crystal, system, functional, remark, initial-state oxygen 1s core-electron binding energy minus its mean value in the film without defects [eV], "O 1s binding energy shift in the initial-state approximation, relative to the same atom without the defect [eV]"
InGaZnO₄ (amorphous), "O atom (bonded to 2 In and 1 Ga; 3.51 Å from the defect) at an O vacancy (charge 0; the missing O was bonded to 2 In and 1 Zn; nearest metals In at 1.7 Å, In at 2.0 Å, Zn at 2.6 Å, Ga at 3.4 Å and Ga at 3.7 Å)", r2SCAN, not checked against measurements; a learned potential made the glass; with the core hole its sign may differ, -0.46, 0.04